When TlRhF6 in R-3, No. 148 is calculated with hybrid DFT (HSE06) (remark: without LO-TO splitting), the highest zone-center phonon frequency is 587 cm⁻¹. We ran DFT (PBEsol) on In3AlAs2P2 in P3m1, No. 156 (remark: without LO-TO splitting) and found that its highest zone-center phonon frequency is 356 cm⁻¹.